Computed values

Within DFT-PBEsol, BiPSe3 (P21/m) (constrained to the BiAsSe3 lattice) (remark: doubtful: the gap is so narrow that the bands may be inverted) is found to have a hole effective mass m_h* harmonically averaged over directions of 0.677 m₀.